Computed values

monoclinic LiMg2Sn (Cm) / PBE+D3(BJ) (remark: doubtful: it includes the strain energy of another functional's geometry) / formation enthalpy: -0.17 eV per atom